Computed values

- C15b CaMgNi4: HSEsol average volume per atom 13.6 Å³/atom